r²SCAN run on willemite-II Si3N4 (I-43d), In_Si, site fraction 1/12 (remark: doubtful) finished: net spin moment of the cell = 0.001 μB, largest spin moment on one atom = 0.000 μB
r²SCAN run on Ti3CN2 (P-3m1), neutral B interstitial, 24-atom cell finished: density of states within about 0.4 eV of the Fermi level = 0.322 states/eV per atom
PBE run on Ti3TaSi4 (Pmmm) finished: lattice constant a = 3.602 Å, lattice constant b = 4.400 Å, lattice constant c = 7.563 Å
PBE run on K6ZnSe4 (P63mc) finished: lattice constant a = 10.28 Å, lattice constant c = 8.016 Å, density = 2.787 g/cm³, mean distance to the nearest neighbour = 2.972 Å, mean distance from K to its 9 nearest neighbours = 3.575 Å
PBEsol run on AuRbS, (100)-oriented film, approximately 10 Å thick finished: electron affinity = 2.36 eV
LDA run on β-Ti3Au (Pm-3n) finished: density of states within about 0.4 eV of the Fermi level = 1.147 states/eV per atom
LDA run on Al2GaInSe6 (R3) finished: transverse speed of sound in a polycrystal = 2.309 km/s, elastic Debye temperature = 277.3 K
PBEsol run on ordered Cd0.5Hg0.5Te(11-20) surface (P3m1), thickness t = 11.5 Å finished: ionization energy = 5.14 eV
PBE+D3(BJ) run on MoSSe (P63mc), nanosheet, 1 monolayer finished: mean distance to the nearest neighbour = 2.447 Å, height between the outermost atoms = 3.245 Å, lattice constant a = 3.217 Å
r²SCAN run on InBP2 (R3m), (11-20) surface, 5.4 Å film finished: ionization energy = 4.29 eV
r²SCAN run on Al7GaAs4Sb4 (Cm) finished: energy of formation = -0.39 eV/atom
PBE+D3 run on PbFCl-type BaHCl (remark: doubtful: it includes the strain energy of another functional's geometry) finished: energy of formation = -1.79 eV/atom